{"formula": "MgSc3Pd12", "sg": "P4/mmm", "case": "neutral Sc vacancy (site 2 of 2), 32-atom cell, from the pure elements", "xc": "r2SCAN meta-GGA", "formation enthalpy [eV]": 5.0}
{"formula": "AgHfSc(001)", "sg": "No. 62", "case": "t_film = 18.1 Å", "xc": "DFT-LDA", "workfunction [eV]": 3.2}
{"formula": "KTlCl4", "sg": "I41/a", "case": "(001) surface, 11.3 Å film", "xc": "r2SCAN meta-GGA", "calculated energy band gap [eV]": 3.0}
{"formula": "S3SeSn4Te4", "sg": "No. 156", "case": "bismuth at the tin position (BiSn) (site 1 of 4), 1 out of 12", "xc": "r2SCAN+D3(BJ)", "electronic density of states near the Fermi level (within about 0.4 eV) [states/eV per atom]": 0.291}
{"formula": "ClFO6P2Te", "sg": "No. 143", "xc": "HSE06+D3", "remark": "doubtful", "CBM effective mass [mₑ]": 1.16}
{"formula": "Ir8V", "case": "(110) thin film, approx. thickness: 11 Å, orientation: {100} (parent cubic basis), substitution: Co for outermost Ir", "xc": "HSE06 hybrid DFT", "net spin moment [Bohr magnetons per atom]": 0.9}
{"formula": "Cl5CoLa4", "sg": "No. 12", "case": "neutral chlorine self-interstitial (Cl_i), periodic cell with 30 atoms", "xc": "r2SCAN meta-GGA", "maximum change in position of a host atom [angstrom]": 0.908}
{"formula": "AsBiTe4Tl2", "sg": "No. 10", "case": "neutral thallium monovacancy (VTl) (site 1 of 2), 32-atom cell, chemical potentials of the pure elements", "xc": "r2SCAN meta-GGA", "remark": "doubtful: the cell's symmetry or starting geometry may have kept it from a lower structure", "formation enthalpy [eV]": 0.9}
{"formula": "GaIrO6Sr(11-20)", "sg": "No. 149", "case": "t_film = 10.3 Å", "xc": "DFT (PBEsol)", "E_surf [J/m2]": 0.7}
{"formula": "Au2BaSbSn", "sg": "No. 119", "case": "neutral antimony monovacancy (VSb), 25-atom cell, chemical potentials of the pure elements", "xc": "PET-OMat-S (machine-learned potential)", "formation enthalpy [eV]": 0.8}
{"formula": "Hf2CN4", "sg": "P-3m1", "case": "(10-11) surface, 14.2 Å film", "xc": "HISS+SOC", "EA [eV]": 2.4}
{"formula": "CaFO", "sg": "No. 12", "xc": "DFT (PBEsol)", "arithmetic mean of the Voigt and Reuss shear moduli [GPa]": 43.38, "Hill-averaged Young's modulus [GPa]": 112.4, "Poisson's ratio νH in the Hill approximation": 0.295}
{"formula": "FHK2(10-10)", "sg": "No. 166", "case": "t_film = 6.7 Å", "xc": "DFT-LDA", "EA [eV]": 1.7}
{"formula": "Mo2TaTi", "sg": "No. 63", "xc": "EAM (force field)", "arithmetic mean of the Voigt and Reuss shear moduli [GPa]": 85.98, "Hill-averaged Young's modulus [GPa]": 225.7, "Poisson's ratio νH in the Hill approximation": 0.312, "longitudinal sound speed in the polycrystalline material [km s⁻¹]": 5.457, "S-wave velocity of the polycrystalline material [km s⁻¹]": 2.851, "elastic Debye temperature θD [K]": 372.9}
{"formula": "GeLa2Rh3", "sg": "No. 166", "case": "neutral rhodium monovacancy (VRh), 24-atom cell, chemical potentials of the pure elements", "xc": "r2SCAN+D3(BJ)", "formation enthalpy [eV]": 2.1}
{"formula": "As2IrRuSc", "sg": "No. 22", "xc": "rSCAN", "electronic density of states near the Fermi level (within about 0.4 eV) [states/eV per atom]": 0.440}